First-principles data

compound, symmetry, system, theory, remark, result
(0 1 0)-oriented monoclinic Zr2CoGe2 surface, No. 12, film 5.9 angstroms in thickness, r2SCAN, -, mean NN distance 2.486 angstrom; height difference between the highest and lowest nuclei in the film 4.396 angstrom; min. internuclear distance 2.230 angstrom
Sc3In3Ga2N8, C2/m, "neutral N vacancy (site 1 of 5), 48-atom cell, from the pure elements", r2SCAN+rVV10, doubtful: it includes the strain energy of another functional's geometry, E_form 2.93 eV
monoclinic BeTlCl3, No. 12, -, TASK, -, computed band gap 6.27 eV
LiCd2GaS4, I-42m, "neutral Cd vacancy, 32-atom cell", r2SCANh, -, computed maximum gap around the Fermi energy 2.319 eV; computed occupied-unoccupied gap 0.000 eV; net spin magnetization integrated over the cell 2 μB; largest local magnetic moment (spin contribution) 0.288 μB
rhombohedral KTe3O6F, No. 148, "neutral vacancy on the F sublattice (V_F), 44-site supercell", LDA, "doubtful: the moment doesn't fit the electron count, so bands are partly filled on this k-mesh", computed maximum gap around the Fermi energy 1.992 eV; computed occupied-unoccupied gap 0.000 eV
trigonal Zr3TaW8, No. 156, -, PBEsol, -, E_form -0.06 eV/atom
NiCu2Al2, -, "slab model of the (010) surface, t_film ≈ 7 Å, surface ∥ parent {001}_tet, In replacing the outermost Al", HSE06, doubtful, mean density of states in a window of roughly ±0.2 eV centred on EF 0.324 states/eV per atom
(1 1 0)-oriented tetragonal Sc3RhNi2 surface, No. 123, film 4.4 angstroms in thickness, HSE06, doubtful, mean density of states in a window of roughly ±0.2 eV centred on EF 0.517 states/eV per atom
(11-20)-oriented rhombohedral GaAlSe3 surface, No. 161, film 12.9 angstroms in thickness, HSE06, "doubtful: the cells may differ in a second way, such as a distortion that only some of them made, so their differences needn't come from the stated change", CBM depth below vacuum 4.87 eV
(11-20)-oriented trigonal GaAl3AsSb3 surface, No. 156, film 6.4 angstroms in thickness, LDA, -, CBM depth below vacuum 4.63 eV
rhombohedral MgY2SiO6, No. 148, "neutral vacancy on the Mg sublattice (V_Mg), 40-site supercell", r2SCAN+D3(BJ), -, net spin magnetization integrated over the cell 2 μB; largest local magnetic moment (spin contribution) 0.211 μB
Cd2SeTe, I-42d, -, N12-SX, -, CBM effective mass 0.10 m₀
monoclinic KICl2, No. 15, "neutral native K interstitial (K_i), 32-site supercell", WC, -, net spin magnetization integrated over the cell 1 μB; largest local magnetic moment (spin contribution) 0.258 μB
NbRh2Al3, -, "(110) film, about 8 Å thick (on the ordered crystal's own axes), with Ag for the outermost Al", HSE06, -, workfunction 4.52 eV
monoclinic MoB, No. 15, "substitutional Co on the Mo site (Co_Mo), substituted fraction x = 1/14", HSE06, -, mean density of states in a window of roughly ±0.4 eV centred on EF 0.334 states/eV per atom
YNbO4, I41/amd, -, LDA, doubtful: it includes the strain energy of another functional's geometry, E_form -3.54 eV/atom
(0 1 0)-oriented orthorhombic Sr3Pd2As3 surface, No. 63, film 11.2 angstroms in thickness, HSE06, -, workfunction 3.43 eV
cubic SiC2N4, No. 224, "substitutional Rh on the Si site (Rh_Si), substituted fraction x = 1/8", PET-OMat-S (machine-learned potential), -, ΔE_sub 7.18 eV
trigonal Li2TeCl6, No. 162, -, HSE06+D3, -, CBM effective mass 1.07 m₀
orthorhombic KNa2P, No. 59, -, LDA, -, computed band gap 0.18 eV
(11-20)-oriented rhombohedral Ni2Cu2Al3 surface, No. 160, film 6.7 angstroms in thickness, AM05, -, workfunction 4.06 eV
triclinic SrAg3Ga9, No. 2, "neutral vacancy on the Ga sublattice (V_Ga) (site 4 of 5), 26-site supercell", PBEsol, doubtful: a label or description may not fit the structure that was computed, mean density of states in a window of roughly ±0.4 eV centred on EF 0.327 states/eV per atom
triclinic ordered Sn0.4375Ge0.3125Si0.25, No. 1, "neutral vacancy on the Si sublattice (V_Si) (next to 1 Si and 3 Sn), 32-atom cell, chemical potentials of the pure elements", LDA, doubtful: it includes the strain energy of another functional's geometry, E_form 1.13 eV
(1 0 0)-oriented orthorhombic UVC2 surface, No. 62, film 5.5 angstroms in thickness, PBEsol+SOC, -, net magnetic moment μ 0.24 μB per atom
orthorhombic HfZrRh2Cu2Zn2, No. 21, -, r2SCAN, -, computed band gap 0.00 eV
NbPt2, Immm, "(100) surface, 7.0 Å film", LDA (VWN), doubtful: it includes the strain energy of another functional's geometry, specific surface energy 2.79 J/m²
post-perovskite MgGeO3, Cmcm, "Ru substituting for Ge, 1 in 6", PBEsol+U+SOC, "doubtful: differences from other cells or methods may come from unequal k-meshes, smearings or other settings", largest local magnetic moment (spin contribution) 1.331 μB
ZrSn3S4Se4, C2/m, -, r2SCAN, -, cell length a 13.08 angstrom; lattice constant b 7.506 angstrom; length of lattice vector c 7.694 angstrom; lattice parameter β (conventional cell) 125.9 °
(1 0 0)-oriented orthorhombic CsRbPdSe2 surface, No. 44, film 7.6 angstroms in thickness, r2SCAN, -, specific surface energy 0.59 J/m²
orthorhombic Ag2CdSiTe4, No. 42, -, HSE06, doubtful: a label or description may not fit the structure that was computed, cell length a 8.910 angstrom; lattice constant b 8.914 angstrom
(1 0 0)-oriented tetragonal LaRhNiGa2 surface, No. 129, film 6.4 angstroms in thickness, HISS, -, computed band gap 0.00 eV
rhombohedral BaMg2Zn2Ge2, No. 166, -, r2SCAN, -, mean density of states in a window of roughly ±0.2 eV centred on EF 0.222 states/eV per atom